Task: estimate the GGA-PBEsol result for Zn2SnGeO6 (C2/m) (uniaxial [001] strain of +2%).
Answer: energy relative to the unstrained cell 2.902 meV/atom and uniaxial stress, positive in tension 4.309 GPa

Task: estimate the GGA-PBEsol result for InAlSe3 (C2/m) (uniaxial [100] strain of +4.5%).
Answer: energy relative to the unstrained cell 5.425 meV/atom and uniaxial stress, positive in tension 1.663 GPa

Task: estimate the MACE-MPA-0 (machine-learned potential) result for WC-type niobium(III) nitride (uniaxial [0001] strain of -0.5%).
Answer: energy relative to the unstrained cell 0.567 meV/atom and uniaxial stress, positive in tension -3.338 GPa

Task: estimate the GGA-PBE result for CoNi3Si4 (Pm) (uniaxial [010] strain of +3%) (remark: doubtful).
Answer: energy relative to the unstrained cell 0.953 meV/atom and uniaxial stress, positive in tension 1.370 GPa

Task: estimate the DFT-LDA result for ordered Ge0.5Sn0.5O2 (Cmmm) (uniaxial [010] strain of +1.5%).
Answer: energy relative to the unstrained cell 2.920 meV/atom and uniaxial stress, positive in tension 5.936 GPa

Q: What does rigid-ion Morse (force field) give for GeSi2O6 (C222) (uniaxial [001] strain of +1.6%)?
A: The energy relative to the unstrained cell is 1.052 meV/atom and the uniaxial stress, positive in tension is 1.453 GPa.

Task: estimate the GGA-PBEsol result for double perovskite LiLa2TaO6 (-1% (001) biaxial strain).
Answer: energy relative to the unstrained cell 1.524 meV/atom and mean in-plane stress, positive in tension -1.720 GPa

Task: estimate the PET-OMat-S (machine-learned potential) result for Hf4NbN5 (I4/mmm) (+2.4% biaxial strain in the (100) plane).
Answer: energy relative to the unstrained cell 18.12 meV/atom and mean in-plane stress, positive in tension 10.32 GPa

Task: estimate the PET-MAD-S 1.6 (machine-learned potential) result for orthorhombic indium(II) sulfide (-1.5% (001) biaxial strain) (remark: doubtful: it relaxed to a cell whose proportions differ from the given one's by over 8%).
Answer: energy relative to the unstrained cell 3.375 meV/atom and mean in-plane stress, positive in tension -1.501 GPa

Q: What does PET-MAD-S 1.6 (machine-learned potential) give for α-quartz-type GaAsO4 (P3121) (-0.8% biaxial strain in the (10-10) plane)?
A: The energy relative to the unstrained cell is 0.444 meV/atom and the mean in-plane stress, positive in tension is -0.644 GPa.

Q: What does MACE-MPA-0 (machine-learned potential) give for ordered RuGe0.5Si0.5 (P21) (uniaxial [100] strain of +4.5%)?
A: The energy relative to the unstrained cell is 12.28 meV/atom and the uniaxial stress, positive in tension is 5.885 GPa.

Task: estimate the GFN1-xTB (tight binding) result for SnGe7Si4 (Cm) (-1.5% (010) biaxial strain).
Answer: energy relative to the unstrained cell 4.626 meV/atom and mean in-plane stress, positive in tension -2.025 GPa